Computed values

tetragonal InGaAs₂(001) [zincblende (100)]/rhombohedral strontium cyanamide (011̄2) / r2SCAN+rVV10 / work of separation (WoS) 0.657 J m⁻² / shortest distance across the interface 2.40 Å / interfacial dipole shift 1.60 eV
rhombohedral NaErS₂(101̄4)/tetragonal copper gallium sulfide (110) / r2SCAN+rVV10 / work of separation (WoS) 0.673 J m⁻² / shortest distance across the interface 2.36 Å / interfacial dipole shift -1.63 eV
iron(110) bonded to calcium fluoride (110) / r2SCAN+rVV10 (remark: this method failed a lab check: a work of adhesion's change between two substrates) / interfacial cleavage energy 0.630 J m⁻² / work of adhesion (lesser of the work of separation and twice the metal surface energy) 0.633 J m⁻² / Young contact angle θY 141 deg
palladium(001) bonded to strontium oxide (001) / r2SCAN+rVV10 with HSE06 band edges / Schottky barrier height for electrons 2.66 eV
Fm-3m CoSi2(111) on I-42d AgGaTe2(101) / r2SCAN+rVV10 with HSE06 band edges (remark: this method failed a lab check: a barrier's change between two metals on one substrate) / Schottky barrier height for electrons 0.252 eV / Schottky barrier height for holes 0.806 eV
ZrN on CdTe(110) / DFT-r2SCAN / interfacial energy 1.34 J m⁻²
cubic gold(111)/orthorhombic silicon disulfide (010) / r2SCAN+rVV10 (remark: this method failed a lab check: work of separation) / work of separation (WoS) 0.347 J m⁻²
cubic lead selenide (110) with an orthorhombic sodium tetrafluoroaluminate (010) overlayer / r2SCAN+rVV10 with HSE06 band edges / valence band discontinuity ΔEv (positive if higher in NaAlF₄) -5.43 eV / conduction band discontinuity ΔEc (positive if higher in NaAlF₄) 3.56 eV
Pb(001) on NaTaO3(001) (orthorhombic perovskite structure) / r2SCAN+rVV10 with HSE06 band edges / Schottky barrier height for electrons 0.214 eV
cubic gadolinium oxide (110) with a tetragonal CsAuCl₃(112) overlayer / r2SCAN+rVV10 with HSE06 band edges (remark: 4f levels left out) / valence band discontinuity ΔEv (positive if higher in CsAuCl₃) 0.200 eV / conduction band discontinuity ΔEc (positive if higher in CsAuCl₃) -4.35 eV
hexagonal Yb₃Si₅(101̄0)/orthorhombic LaAsTe(101) / r2SCAN+rVV10 / shortest distance across the interface 3.07 Å / interfacial dipole shift -0.436 eV
cubic MgAg(110)/cubic niobium(110) / r2SCAN+rVV10 / work of separation (WoS) 3.07 J m⁻² / shortest distance across the interface 2.90 Å / work function difference (MgAg minus Nb) -0.511 eV